DFT results

- Ba3La6Co2Cu (P-31m, trigonal): AM05 (remark: doubtful: it includes the strain energy of another functional's geometry) formation energy 0.01 eV/atom
- alpha-PbO2-type GeO2: SevenNet-l3i5 (machine-learned potential) formation energy -1.57 eV/atom [experiment: GeO2 (phase not stated): formation enthalpy -2.004 eV/atom (298 K)]
- Hf3Zr2SSe9 (Cm, monoclinic), two-dimensional crystal, 2-layer stack: rVV10 cleavage energy 0.41 J/m2
- HfMnPd6 (P4/mmm, tetragonal), neutral manganese vacancy (V_Mn), 32-atom simulation cell: DFT-PBEsol density of states within about 0.4 eV of the Fermi level 0.788 states/eV per atom, spin polarisation near the Fermi level 8.51 %, net spin moment of the cell 12.25 μB, largest spin moment on one atom 3.984 μB
- PtNi3GeSi3 (R3, rhombohedral), substitutional arsenic on the germanium site (As_Ge), substituted fraction x = 1/4: SG4 (remark: doubtful: the average over energy may be far from the value at the Fermi level itself, and can even change the other way) density of states within about 0.4 eV of the Fermi level 0.408 states/eV per atom
- V3B2 (P4/mbm), Au substituting for V (12-fold site), 1 in 18: DFT-r2SCAN lattice constant a 5.731 Å, lattice constant c 3.017 Å, mean distance from the doped site to its 12 nearest neighbours 2.559 Å, change in volume per atom 1.433 %
- Ta4CuTe4Se4 (I-4m2, tetragonal), substitutional ruthenium on the tantalum site (Ru_Ta), substituted fraction x = 1/8: optPBE-vdW substitution energy 0.50 eV
- CrGe(10-10) slab (P6/mmm, hexagonal), 14.3 Å thick film: DFT-r2SCAN surface energy 1.87 J/m2